DFT results

crystal, symmetry, case, theory, remark, result
Ru(10-10) whose terrace holds 1.1 F atoms per nm², -, "etch step *RuF3 + *F → RuF4(g) (the Ru is an adatom, and takes F from the terrace), periodic surface cell, 0.92 nm² in area", r2SCAN+rVV10, r2SCAN+rVV10's magnetism here may be an artefact, "interatomic Ru-F distance in the activated complex (bond made by the reaction) 2.47 Å; interatomic Ru-F distance in the activated complex (bond cleaved by the reaction) 2.44 Å; lower bound on ν‡, the imaginary frequency at the saddle point 191 cm^-1"
orthorhombic TiSi2, Cmcm, "migration of the I interstitial, host Si pushed off its site and replaced by I in the relaxed initial state", RPBE on rescaled r2SCAN geometries, "not checked against measurements; the lowest interstitial has a host atom off its site, which may take a high barrier to reach; the small cell strains the interstitial, raising its energy; the small cell strains the saddle, raising its energy; a lower path may have been missed; reaching this path from the most stable site may cost more", activation barrier for 3D migration neglecting zero-point vibrational energy 2.88 eV; migration energy Em for three-dimensional diffusion including r2SCAN ZPE 2.88 eV